tetragonal ordered Ge2.5Sn0.5N4 (I-4) was studied in PET-OMat-S (machine-learned potential), where its Hill shear modulus equals 81.69 GPa, its Young's modulus E in the Hill approximation equals 210.1 GPa, its second-order elastic constant C11 equals 230.7 GPa, its second-order elastic constant C12 equals 131.5 GPa, its second-order elastic constant C13 equals 131.5 GPa and its second-order elastic constant C33 equals 223.6 GPa. Within DFT-PBE, tetragonal ordered Hf0.5Zr0.5O2 (P-4m2) (remark: doubtful: it includes the strain energy of another functional's geometry) is found to have a ΔHf of -3.40 eV/atom. Within DFT (LDA), Ga4Sb3P (P-43m) is found to have a ΔHf of -0.17 eV/atom. Within PBE+U, orthorhombic SnV2O5 (Cmc2_1) is found to have a net magnetic moment μ of 0.00 μ_B/atom. Within GFN1-xTB (tight binding), hcp Cu (P6_3/mmc) is found to have a K0 of 73 GPa. In experiments on Cu (Fm-3m), the bulk modulus is 137 GPa (300 K). Within vdW-DF-cx, hexagonal AlBiSc2O6 (P-6m2) is found to have a calculated VBM–CBM gap of 1.99 eV. Within MACE-MPA-0 (machine-learned potential), monoclinic WHfO4 (C2/m) (remark: doubtful: it relaxed to a cell whose proportions differ from the given one's by over 8%) is found to have a Hill shear modulus of 47.18 GPa, a Young's modulus E in the Hill approximation of 127.5 GPa, a Poisson's ratio νH in the Hill approximation of 0.351, a longitudinal wave speed cL in a polycrystal of 4.942 km s⁻¹, a transverse wave speed cT in a polycrystalline solid of 2.365 km s⁻¹ and a Debye temperature from elastic constants of 328.6 K. Within RPBE, cubic ordered ZrCoSb0.75As0.25 (P-43m) is found to have a K0 of 134 GPa.